PBEsol predicts that Pb₅HgS₃Te₃ (P3m1) has a cell volume per atom of 28.4 Å^3/atom.
PBEsol+DMFT gives MnRu2Co (I4/mmm) (on the lattice of MnFe2Co) a largest persistent d-electron local moment in the paramagnet of 0.741 μB, a maximum instantaneous local moment of a d shell of 2.110 μB and a m*/m_band of 1.577.
PBEsol gives RuPt4NiSi4 (Amm2) (-0.5% uniaxial strain along [100]) a N(E) within ~0.2 eV of EF of 0.467 states/eV per atom, a ΔE vs. the undeformed cell of 0.240 meV/atom and a uniaxial stress σ (positive in tension) of -1.127 GPa.
PET-OMat-S (machine-learned potential) gives YCrRh6 (P4/mmm) a cell volume per atom of 15.0 Å^3/atom.
SG4 gives A15 Ta₃Sn a calculated energy band gap of 0.00 eV. Experiment gives it a band gap of 0 eV (A15, a metal, no gap).
SCAN+rVV10 predicts that TlCrO2Cl2 (Pmm2) (spins ferromagnetic) has a largest atomic spin magnetic moment of 2.871 μB.
PBEsol gives barium silver arsenide (BaAg₂As₂) (I4/mmm) (same cell size and shape as BaMn₂As₂) a mean distance to the closest neighbouring atom of 2.750 angstrom and an average distance from the Ag site to its 4 nearest neighbors of 2.629 angstrom.
revTPSS gives intermetallic MnPt₄Pd₃ (I4/mmm) a N(E) within ~0.2 eV of EF of 1.181 states/eV per atom, a spin polarization near EF of 12.14 % and a largest atomic spin magnetic moment of 3.812 μB.
rev-vdW-DF2 predicts that Hf₄O₄TeS₃ (Pmm2) has a formation energy from the elements of -2.57 eV atom⁻¹.
MACE-MPA-0+D3(BJ) (machine-learned potential) predicts that CZTS (I4̄2m) (uniaxial strain ∥ [110]: +1.5%) has a ΔE vs. the undeformed cell of 1.037 meV/atom and a uniaxial stress σ (positive in tension) of 1.129 GPa.
MS-PBEl gives intermetallic RhAgCuAl₅ (P3m1) a N(E) within ~0.2 eV of EF of 0.339 states/eV per atom.
r2SCAN gives intermetallic YLu₂Sc₃Pd₆ (Immm) (uniaxial strain ∥ [001]: +1%) a unit-cell edge length a of 4.751 angstrom, a cell parameter along the b axis of 6.721 angstrom, a cell length c of 14.46 angstrom, a crystallographic density Dx of 8.716 g/cm3, a mean distance to the closest neighbouring atom of 2.892 angstrom and a minimum first-shell coordination distance d_min of Y of 2.943 angstrom.
r2SCAN gives TiMoN2 (P-3m1) a cell volume per atom of 9.8 Å^3/atom.
PET-OMat-S (machine-learned potential) predicts that Na₃Ca₃Sb₂Bi (P6̄2m) (same cell size and shape as Na₃Sr₃Sb₂Bi) has a bulk modulus K of 19 GPa.
PET-OMat-S (machine-learned potential) gives AgInGa5 (P4/mmm) (remark: doubtful: it relaxed to a cell whose proportions differ from the given one's by over 8%) a bulk modulus K of 40 GPa.
PBEsol+D3(BJ) predicts that In₃AsSb₂ (P3̄m1) (P3m1-ordered, unlike-pair fraction 33%) (remark: doubtful: it includes the strain energy of another functional's geometry) has a configurational energy relative to the ordered P3̄m1 structure containing 33% unlike pairs of 0.616 meV/atom.
WC predicts that intermetallic Pd₅AuAgIn₅ (Cm) (+0.5% (100) biaxial strain) has a N(E) within ~0.4 eV of EF of 0.385 states/eV per atom.
CAM-B3LYP predicts that C₂₀H₁₄N₄ (P1̄) has a calculated direct gap Eg,dir of 5.517 eV.
HSE06 gives Al₃SbO₇ (R3m) a calculated direct gap Eg,dir of 4.311 eV and a mh* (harmonic average over directions) of 2.440 mₑ.
r²SCAN+D3(BJ) gives intermetallic BaCu₂Bi₄ (Cmmm) (-0.8% (010) biaxial strain) a cell volume per atom of 27.7 Å^3/atom.
vdW-DF2 predicts that Cr2Rh2C (R-3m) has a N(E) within ~0.2 eV of EF of 1.070 states/eV per atom.
r2SCAN gives platinum cobalt boride (PtCo₃B₂) (Fmm2) (same cell size and shape as NiCo₃B₂) a N(E) within ~0.2 eV of EF of 0.614 states/eV per atom, a spin polarization near EF of -43.49 % and a largest atomic spin magnetic moment of 1.292 μB.
LDA gives TiPdAl (P63/mmc) a bulk modulus K of 160 GPa.
r2SCAN gives Ca₈Te₃SeCl₈ (C2/m) a formation energy from the elements of -2.20 eV atom⁻¹.
HSE12 predicts that intermetallic HfBi (P2₁3) has a lowest zone-center optical phonon frequency (negative if imaginary) of 75.04 cm⁻¹.
MS-PBEl predicts that lanthanum nickel silicide (La₂NiSi₃) (P6̄2m) has a N(E) within ~0.4 eV of EF of 0.441 states/eV per atom.
SCAN predicts that C₅H₁₂S₄ (I4̄) has a calculated energy band gap of 4.69 eV.
r²SCAN+D3(BJ) gives hydrogen bromide phase III (+2.4% (001) biaxial strain) an electron effective mass of 0.40 mₑ.
HSE06 predicts that Zr2AgNi3In2 (P-4m2) (+3% uniaxial strain along [001]) has a N(E) within ~0.2 eV of EF of 0.473 states/eV per atom, a ΔE vs. the undeformed cell of 3.507 meV/atom and a uniaxial stress σ (positive in tension) of 2.103 GPa.
r²SCAN+D3(BJ) predicts that Sb₃AsS₃ (R3̄m) (remark: doubtful: the reference from which the result counts may be unsound) has a formation energy from the elements of -0.21 eV atom⁻¹.
PET-OMAD-S (machine-learned potential) predicts that ordered MgS₀.₂₅Se₀.₇₅ (Amm2) (+1.2% (001) biaxial strain) has a ΔE vs. the undeformed cell of 0.797 meV/atom and a ⟨σ∥⟩ (tension positive) of 0.404 GPa.
r²SCAN+SOC predicts that intermetallic Cu₂InSn (Pmmn) (initial symmetry P21/m) has a N(E) within ~0.2 eV of EF of 0.328 states/eV per atom and a ΔE relative to Pmmn of 0.00 meV/atom.